At the transition-state theory on r²SCAN+rVV10 level, the reaction Ru(tmm)(CO)3 → RuC7H6O3* (in which its C bonds to the surface's O; Ru(tmm)(CO)3 = tricarbonyl(trimethylenemethane)ruthenium) on hydroxylated monoclinic ZrO2(-111), with 4.5 bridging OH per nm² (1.33 nm² cell, gas at 10 Pa) (remark: this method missed its lab check on sticking probabilities; the product can fall back, so it assumes a further step that takes 1 s; with estimated vibrations) shows a log10(net TOF / s⁻¹) at 150 °C, without competing reactions of -7.4, a log10(net TOF / s⁻¹) at 250 °C, without competing reactions of -8.7, a log10(net TOF / s⁻¹) at 350 °C, without competing reactions of -9.6 and a log10(net TOF / s⁻¹) at 450 °C, without competing reactions of -10.2. At the transition-state theory on r²SCAN+rVV10 level, the reaction MoOF4 → MoOF3* + F* at a full inhibitor layer of (dimethylamino)trimethylsilane (bound by SiMe3(NMe2) + H* → SiC3H9* + C2H7N; 2.7 per nm²), less one molecule per cell, on amorphous Al₂O₃ surface bearing 7.2 OH groups per nm² (1.11 nm² cell, gas at 10 Pa) (remark: not checked against measurements; no saddle was found; one patch of a glass that a learned potential made; the product can fall back, so it assumes a further step that takes 1 s; the products lie above the transition state; the slab has a lower form; with estimated vibrations) shows a log10(net TOF / s⁻¹) at 250 °C, without competing reactions of -4.8, a log10(net TOF / s⁻¹) at 400 °C, without competing reactions of -6.3 and a log10(net TOF / s⁻¹) at 550 °C, without competing reactions of -7.7. At the transition-state theory on r²SCAN+rVV10 level, the reaction MoOCl4 → MoOCl3* + Cl* at a full inhibitor layer of aniline (bound by aniline → C6H6N* + ½ H2; 2.0 per nm²) on bare W(110) (1.48 nm² cell, gas at 10 Pa) (remark: not checked against measurements; the product can fall back, so it assumes a further step that takes 1 s; with estimated vibrations) shows a log10(net TOF / s⁻¹) at 250 °C, without competing reactions of -2.0, a log10(net TOF / s⁻¹) at 400 °C, without competing reactions of -1.6 and a log10(net TOF / s⁻¹) at 550 °C, without competing reactions of -1.3. According to transition-state theory on r²SCAN+rVV10, the reaction RuO4 → RuO3* + O* on Mo(110), with half a layer of O in threefold hollows (2×1) (1.12 nm² cell, gas at 10 Pa) (remark: this method missed its lab check on sticking probabilities; a higher saddle may lie on the way; includes a rearrangement of the surface; other bonds change too; the adsorbed molecule has a nearly broken bond; the product can fall back, so it assumes a further step that takes 1 s) has a log10(net TOF / s⁻¹) at 150 °C, without competing reactions of -2.3, a log10(net TOF / s⁻¹) at 250 °C, without competing reactions of -1.8, a log10(net TOF / s⁻¹) at 350 °C, without competing reactions of -1.4 and a log10(net TOF / s⁻¹) at 450 °C, without competing reactions of -1.2. At the transition-state theory on r²SCAN+rVV10 level, the reaction O-H* + Ru(tmm)(CO)3 → O-Ru(CO)3(tmm·H)* (Ru(tmm)(CO)3 = tricarbonyl(trimethylenemethane)ruthenium) at a full inhibitor layer of (dimethylamino)trimethylsilane (bound by SiMe3(NMe2) + H* → SiC3H9* + C2H7N; 2.8 per nm²) on amorphous SiO₂ surface bearing 4.1 OH groups per nm² (1.45 nm² cell, gas at 10 Pa) (remark: not checked against measurements; an unconfirmed saddle; one patch of a glass that a learned potential made; the product can fall back, so it assumes a further step that takes 1 s; the slab has a lower form; with estimated vibrations) shows a log10(net TOF / s⁻¹) at 150 °C, without competing reactions of -33.2, a log10(net TOF / s⁻¹) at 250 °C, without competing reactions of -29.6 and a log10(net TOF / s⁻¹) at 350 °C, without competing reactions of -27.2. According to transition-state theory on rev-vdW-DF2//r²SCAN+rVV10, the reaction Ru(cymene)(chd) → Ru(cymene)* + chd* (Ru(cymene)(chd) = (1,3-cyclohexadiene)(p-cymene)ruthenium) at a full inhibitor layer of butanethiol (bound by BuSH → C4H9S* + ½ H2; 5.7 per nm²) on bare Ru(0001) (1.57 nm² cell, gas at 10 Pa) (remark: not checked against measurements; a surface atom is drawn up, over an unknown barrier; from a constrained structure, not a true saddle; its electronic state is in doubt; the final products' energy is unknown; with estimated vibrations) has a log10(net TOF / s⁻¹) at 150 °C, without competing reactions of -97.6, a log10(net TOF / s⁻¹) at 250 °C, without competing reactions of -79.5 and a log10(net TOF / s⁻¹) at 350 °C, without competing reactions of -67.2. According to transition-state theory on r²SCAN+rVV10, the reaction Ru(tmm)(CO)3 → Ru(tmm)(CO)2* + CO (Ru(tmm)(CO)3 = tricarbonyl(trimethylenemethane)ruthenium) at a full inhibitor layer of (dimethylamino)trimethylsilane (bound by SiMe3(NMe2) + H* → SiC3H9* + C2H7N; 2.5 per nm²), less one molecule per cell, on amorphous HfO₂ surface bearing 6.7 OH groups per nm² (1.19 nm² cell, gas at 10 Pa) (remark: not checked against measurements; an unconfirmed saddle; one patch of a glass that a learned potential made; the top may be a constrained point on the way into the layer; with estimated vibrations) has a log10(net TOF / s⁻¹) at 150 °C, without competing reactions of -14.1, a log10(net TOF / s⁻¹) at 250 °C, without competing reactions of -11.5 and a log10(net TOF / s⁻¹) at 350 °C, without competing reactions of -9.7. At the transition-state theory on r²SCAN+rVV10 level, the reaction [C6H4N3]* + HfCl4 → Cl* + [C6H4N3]HfCl3 at a full inhibitor layer of benzotriazole (bound by benzotriazole + NH2* → C6H4N3* + NH3; 3.4 per nm²), less one molecule per cell, on amorphous Si₃N₄ with 4.3 NH₂ and 4.3 NH per 100 Å² of surface (1.16 nm² cell, gas at 10 Pa) (remark: not checked against measurements; an unconfirmed saddle; its edge-sharing tetrahedra may be unusually reactive; one patch of a glass that a learned potential made; the slab has a lower form; with estimated vibrations) shows a log10(net TOF / s⁻¹) at 150 °C, without competing reactions of 1.9, a log10(net TOF / s⁻¹) at 250 °C, without competing reactions of 2.9 and a log10(net TOF / s⁻¹) at 350 °C, without competing reactions of 2.4. According to transition-state theory on r²SCAN+rVV10, the reaction O-H* + TiCl4 → O-TiCl3* + HCl on amorphous TiO2 with 4.1 OH per nm² (1.46 nm² cell, gas at 10 Pa) (remark: this method missed its lab check on sticking probabilities; a higher saddle may lie on the way; one patch of a glass that a learned potential made; the adsorbed molecule has a nearly broken bond) has a log10(net TOF / s⁻¹) at 150 °C, without competing reactions of 4.3, a log10(net TOF / s⁻¹) at 250 °C, without competing reactions of 4.2, a log10(net TOF / s⁻¹) at 350 °C, without competing reactions of 4.2 and a log10(net TOF / s⁻¹) at 450 °C, without competing reactions of 4.2. At the transition-state theory on optB88-vdW//r²SCAN+rVV10 level, the reaction aniline → NHPh* + H* (by N-H scission, with further changes of bonds) on bare C54-phase TiSi₂(001) (1.57 nm² cell, gas at 10 Pa) (remark: r2SCAN+rVV10 missed its lab check on sticking probabilities; assumes that the H is carried off; includes a rearrangement of the surface; other bonds change too; the slab has a lower form) shows a log10(net TOF / s⁻¹) at 150 °C, without competing reactions of 2.7, a log10(net TOF / s⁻¹) at 250 °C, without competing reactions of 4.2, a log10(net TOF / s⁻¹) at 350 °C, without competing reactions of 4.3 and a log10(net TOF / s⁻¹) at 450 °C, without competing reactions of 4.1. At the transition-state theory on r²SCAN+rVV10 level, the reaction HfCl4 → HfCl3* + Cl* at a full inhibitor layer of butanal (bound by butanal → C4H7O* + ½ H2; 5.6 per nm²), less one molecule per cell, on pristine (100) surface of TiN (1.78 nm² cell, gas at 10 Pa) (remark: not checked against measurements; from a constrained structure, not a true saddle; other bonds change too; the product can fall back, so it assumes a further step that takes 1 s; with estimated vibrations) shows a log10(net TOF / s⁻¹) at 150 °C, without competing reactions of 4.2, a log10(net TOF / s⁻¹) at 250 °C, without competing reactions of 3.9 and a log10(net TOF / s⁻¹) at 350 °C, without competing reactions of 1.7. At the transition-state theory on optB88-vdW//r²SCAN+rVV10 level, the reaction RuO4 → RuO3* + O* at a full inhibitor layer of 1-hexyne (bound by BuCCH → C6H9* + ½ H2; 6.1 per nm²), less one molecule per cell, on bare Cu(111) surface (1.48 nm² cell, gas at 10 Pa) (remark: not checked against measurements; from a constrained structure, not a true saddle; the product can fall back, so it assumes a further step that takes 1 s; with estimated vibrations) shows a log10(net TOF / s⁻¹) at 150 °C, without competing reactions of -5.2, a log10(net TOF / s⁻¹) at 250 °C, without competing reactions of -4.1 and a log10(net TOF / s⁻¹) at 350 °C, without competing reactions of -3.3. At the transition-state theory on HSE06-D3(BJ)//r²SCAN+rVV10 level, the reaction butanal → butanal* (bound by its C and its O) on amorphous MoO3 with 4.1 OH per nm² (a model of molybdenum's native oxide) (1.46 nm² cell, gas at 10 Pa) (remark: r2SCAN+rVV10 missed its lab check on sticking probabilities; a lower path may exist; one patch of a glass that a learned potential made; the product can fall back, so it assumes a further step that takes 1 s; with estimated vibrations) shows a log10(net TOF / s⁻¹) at 150 °C, without competing reactions of -7.8, a log10(net TOF / s⁻¹) at 250 °C, without competing reactions of -9.1, a log10(net TOF / s⁻¹) at 350 °C, without competing reactions of -10.0 and a log10(net TOF / s⁻¹) at 450 °C, without competing reactions of -10.6.